First-principles data

ωB97M-V/SMD//B3LYP-D4 with 12 explicit outer waters gives the aqueous equilibrium [Bi(H2O)8]³⁺ + C2H2N3⁻ ⇌ [Bi(C2H3N3)(OH)(H2O)6]²⁺ + H2O (ligand, in any protonation state: 1,2,4-triazole) (remark: this method missed its lab check; the method's mean absolute error on like measurements is 1.8 log units) a log10 of the complex formation constant at 25 °C of 10.0 and a standard reaction Gibbs energy at 25 °C of -57.3 kJ/mol.
ωB97M-V/C-PCM//B3LYP-D4 with no outer waters and a literature proton hydration energy predicts that the aqueous equilibrium [VO(H3SiO4)(OH)(H2O)3]⁺ ⇌ [VO(H3SiO4)(OH)2] + 2 H2O + H⁺ (ligand, in any protonation state: silicate) (remark: the same calculation in ωB97M-V/SMD missed its lab check) has an acidity constant pK_a at 25 °C of -11.7.
RPBE predicts that a Si DB backed by three O atoms near the Si0.75Ge0.25(001)/SiO2 interface, Si0.75Ge0.25 strained to Si (3.6 Å into the amorphous SiO2 from interface 2, total charge 0, reaction: Si-H + HF → Si-F + H2) (remark: one path at one site in one model; the products have a lower arrangement; not checked against measurements) has an energy of the final configuration relative to an isolated uncharged passivated centre and one HF molecule in vacuum of -0.89 eV.
DFT (r2SCAN) gives an In atom (bonded to 6 O; 3.20 Å from the defect) at interstitial H (charge -1; as a hydroxyl; nearest metals In at 2.5 Å, Zn at 2.6 Å, Ga at 2.6 Å, In at 2.6 Å and In at 3.0 Å) in amorphous InGaZnO_x (In/Ga/Zn molar ratio 2/1/1) (remark: such values missed their lab check, which had only other elements; a learned potential made the glass; it may ionize in a larger cell; metals trap two of the electrons, and in HSE06 such forms are almost never as stable as charge +1; includes a lasting rearrangement of the glass) a C_Q (e²qQ/h) of ¹¹⁵In of -143 MHz and a quadrupole asymmetry parameter η of 0.40.
HSE06 on r2SCAN geometries predicts that an O atom (neighbours In at 2.03 Å (which has 4 O), In at 2.07 Å (5 O), In at 2.20 Å (6 O); 2.48 Å from the defect) at an O vacancy (charge +1; the missing O was bonded to 2 In and 1 Ga; nearest metals Ga at 1.8 Å, In at 2.1 Å, In at 2.7 Å, In at 2.9 Å and In at 3.7 Å) in amorphous InGaO_x (In/Ga = 3/1) (remark: a learned potential made the glass; this form is never the stable one in HSE06) has a Ns↑ − Ns↓ in the atom's PAW sphere of 0.003 electrons and a p spin population ρp inside the atom's PAW sphere of 0.044 electrons.
DFT (r2SCAN) gives an O atom (bonded to 3 Ga; 3.73 Å from the defect) at an O vacancy holding two H (charge +2; as one H on metal and a hydroxyl; the missing O was bonded to 3 Ga; nearest metals Ga at 1.8 Å, Ga at 1.8 Å, Ga at 2.6 Å, Ga at 3.1 Å and Ga at 3.5 Å) in amorphous Ga2O3 (remark: such values missed their lab check; a learned potential made the glass) a ¹⁷O quadrupolar coupling constant C_Q of -4.76 MHz and a quadrupole asymmetry parameter η of 0.84.
LC-ωPBE-D3(BJ)/SMD//B3LYP-D4 gives the aqueous cleavage of the Si-Si bond of Si(SiH3)(OH)F-SiH3 (a cluster model of silicon) by HF (3 further explicit waters, etchant at 1 mol/L, associative path) (remark: this method missed its lab check) a ΔG‡ at 25 °C (maximum rise in G from the reactants or any prior minimum) of 90.6 kJ/mol and a log10 of the Eyring rate constant per bond (s⁻¹) at 25 °C and 1 M etchant of -3.1.
r2SCAN+rVV10 gives the reaction O-HfCl3* + glycol → O-HfCl2(OCH2CH2OH)* + HCl (co-reactant's ligand exchange; following O-H* + HfCl4 → O-HfCl3* + HCl; the grafted Hf is bonded to one O and one OH of the surface) on α-cristobalite SiO2(101) with 4.9 Q3 silanols (single Si-OH) per nm² (lateral cell area of 1.63 nm²) (remark: not checked against measurements) an adsorption energy before reaction, E(adsorbed) − E(separated) of -1.60 eV, a reaction energy from separated reactants to separated products of -0.41 eV, a ΔE_rxn from the separated reactants to the separated products, at the most favourable site found of -0.69 eV, a reaction energy to the adsorbed product state, referenced to the separated reactants, before desorption of -0.87 eV and an energy of desorption of the gaseous product of 0.46 eV.
r2SCAN on r2SCAN+rVV10 geometries gives an N atom (bonded to 2 C and Sn) of intact adsorbed Sn(NMe2)4 on Si-terminated bare CoSi2(111) surface (outermost trilayer Si-Co-Si) (surface coverage 0.91 nm⁻²) (remark: partly dissociated, with a bond stretched by over 18%; at best metastable, as a reacted form is lower) a Bader effective charge of nitrogen in the ground state of -1.27 e.
scalar-relativistic MP2 gives an isolated pair of neutral H and Ag atoms (lowest electronic state found, head-on collision, by centre-of-mass energy) (remark: not checked against measurements) a closest-approach distance at 1000 eV of 0.1943 Å and a closest-approach distance at 3000 eV of 0.1044 Å.
CCSD(T)//PBE0-D3(BJ) predicts that the gas-phase reaction Hf(OMe)3(OiPr) → Hf(OMe)2(OiPr) + OMe (remark: not checked against measurements) has a bond-breaking enthalpy at 298 K of 496.2 kJ/mol.
DFT (r2SCAN) predicts that one Cl atom replacing one O atom in amorphous In-Zn oxide (In:Zn atomic ratio 1:1) (remark: a learned potential made the glass; not checked against measurements; the sites that gave a value needn't be typical) has a site-to-site standard deviation of the oxygen vacancy filling energy (from ½Cl2, charge 0 → +1, EF at the conduction band minimum) of 0.37 eV and a site-to-site standard deviation of the oxygen vacancy filling energy (from ½Cl2, charge +2 → +1, EF at the conduction band minimum) of 0.46 eV.
detailed balance with unit sticking on RPBE//rev-vdW-DF2 gives RuF5(ads) on RuAl(100) with Al termination (remark: the same calculation in rev-vdW-DF2 missed its lab check on binding energies) a base-10 logarithm of the desorption rate constant in s⁻¹ at 200 °C of -63.4, a base-10 logarithm of the desorption rate constant in s⁻¹ at 300 °C of -49.1 and a base-10 logarithm of the desorption rate constant in s⁻¹ at 400 °C of -39.1.
DFT (r2SCAN) predicts that an interstitial O2 molecule in amorphous In-Ga-Zn oxide (In:Ga:Zn = 1:4:1) (at a site beside a void where it rests at charge 0 as a triplet O2 molecule, with O bonded to no metal, and O bonded to no metal) (remark: a learned potential made the glass; not checked against measurements, and a related check on crystals missed; one site in one model) has a transition level ε(2-/0) measured down from the CBM of 0.64 eV, a transition level ε(-/0) measured down from the CBM of 0.74 eV and a transition level ε(2-/-) measured down from the CBM of 0.54 eV.
ωB97M(2) with measured sublimation enthalpies gives the reaction IrCl(CO)3(g) + 3/2 HCHO(g) → Ir(s) + 9/2 CO(g) + H2(g) + HCl(g) (remark: the same calculation in ωB97M-V missed its lab check) a change in enthalpy on reaction, ΔH, at 298 K of 1.80 eV.
rev-vdW-DF2 predicts that the reaction BBr2* → BBr* + Br* on Mo(321) has a stretched Br-B bond length in the TS geometry (bond breaking) of 2.35 Å, a magnitude of the TS imaginary frequency with the slab atoms held fixed of 113 cm⁻¹, a Bader charge on the adsorbate in the transition state (net) of -0.95 e and a ΔE_ZPE‡ for the forward reaction of -0.01 eV.